First-principles data

Within r2SCAN meta-GGA, Mn<sub>2</sub>Ga<sub>3</sub> (#123) is found to have a G-modulus of 55 GPa and a Young's modulus of elasticity of 133 GPa.
Cu<sub>3</sub>Sc<sub>5</sub>S<sub>4</sub> (#166) was studied in r2SCAN meta-GGA, where its G-modulus equals 47 GPa and its Young's modulus of elasticity equals 122 GPa.